First-principles data

r2SCAN meta-GGA run on Hf1 Pd1 (Cmcm) finished: states at Fermi level with spin-orbit coupling = 0.59 per eV per atom
r2SCAN meta-GGA run on Ce1 Pd1 Sb2 (P4/nmm) finished: states at Fermi level with spin-orbit coupling = 0.78 per eV per atom
r2SCAN meta-GGA run on Au1 Ga6 Y1 (P4/mmm) finished: states at Fermi level with spin-orbit coupling = 0.19 per eV per atom
r2SCAN meta-GGA run on Pd1 S8 Ta4 (P63/mmc) finished: states at Fermi level with spin-orbit coupling = 0.47 per eV per atom